Calculated properties

crystal & case & functional & distance between Sc and its nearest neighbor S in the +1 charge state [Å] & off-centre displacement of the Sc atom at charge +1 [Å] \\
\hline
rock-salt PbS & $\mathrm{Sc_{Pb}}$ & HSE06 hybrid DFT & 2.62 & 0.00 \\